Calculated properties

formula  case  functional  length of the new In-O bond in the product [Å]
hydroxylated monoclinic-phase HfO2(-111) slab with 2.3 on-top OH, 2.3 bridging OH and 2.3 H2O per nm²  reaction O-H* + InMe3 → O-InMe2* + CH4 (first ligand exchange), cell cross-section 1.31 nm² parallel to the surface  r2SCAN+rVV10  2.14